- ZrWC (P3m1), neutral H interstitial, 27-atom cell, from the pure elements: PBEsol formation energy -0.88 eV
- rhombohedral ordered In0.4Ga0.6N (R3m), Sn_{In} center (site 1 of 2), 25% Sn-doped: PBE (remark: doubtful) net μ_spin per cell 0.102 Bohr magnetons, max. atomic spin moment m_s 0.102 Bohr magnetons
- rhombohedral Y2CoAgSb2 (11-20) (R3m), film thickness 6.8 Å: PET-MAD-S 1.6 (machine-learned potential) surface energy per unit area 1.11 J/m^2
- δ-WN (11-20), film thickness 10.0 Å: PBE surface energy per unit area 1.69 J/m^2